Calculated properties

Cu (copper) in Fm3̄m, periodically ordered alloy containing 1 Be_Cu per 16 Cu lattice sites, charge-neutral Cu₁₅Be supercell (Im-3m) under uniaxial tensile stress along [110] by RPBE (remark: not checked against measurements; earlier instabilities weren't tested) => ideal strength in tension (first peak of the true stress vs. strain curve) 3.84 GPa, engineering strain corresponding to the ideal tensile strength 6.2 %, change in ideal tensile strength relative to the pure host -13.4 %
Fe (iron) in Im3̄m, under [110] uniaxial tensile stress by DFT-r2SCAN (remark: the same calculation in PBEsol missed its lab check; functionals differ widely for this metal; in PBEsol an instability sets in before the peak) => ideal strength in tension (first peak of the true stress vs. strain curve) 36.4 GPa
W in Im-3m, ordered alloy with Mo on 1 of 16 W sites, neutral W15Mo cell of symmetry Pm-3m, in tension along [100], other stresses relaxed by DFT-PBEsol (remark: not checked against measurements; earlier instabilities weren't tested) => ideal strength in tension (first peak of the true stress vs. strain curve) 29.8 GPa, engineering strain corresponding to the ideal tensile strength 13.7 %
perfect crystal of hcp Ru, pulled normal to (202̄1) at 0 K with the lateral lattice held and no shear, in its smallest cell, which allows no slip by DFT-PBEsol (remark: not checked against measurements) => peak normal stress σ_max in an ab initio tensile test 51.8 GPa
MgAl₂O₄ (magnesium aluminate) in Fd3̄m, spinel, uniaxial-stress tension along [110] by DFT-r2SCAN (remark: this method missed its lab check; in r2SCAN an instability sets in before the peak) => ideal strength in tension (first peak of the true stress vs. strain curve) 32.7 GPa, σ_ideal/E 0.114
Ti₅Si₃ (pentatitanium trisilicide) in P6₃/mcm, Mn₅Si₃ structure, under uniaxial tensile stress along [101̄0] by RPBE (remark: the same calculation in r2SCAN missed its lab check; in r2SCAN an instability sets in before the peak) => ideal strength in tension (first peak of the true stress vs. strain curve) 27.5 GPa
Mo (molybdenum) in Im3̄m, periodically ordered alloy containing 1 Os_Mo per 16 Mo lattice sites, uncharged Mo₁₅Os ordered cell, symmetry Pm-3m, pulled along [100] under uniaxial stress by DFT-r2SCAN (remark: not checked against measurements; earlier instabilities weren't tested) => ideal strength in tension (first peak of the true stress vs. strain curve) 28.5 GPa, engineering strain corresponding to the ideal tensile strength 12.5 %, change in ideal tensile strength relative to the pure host -9.7 %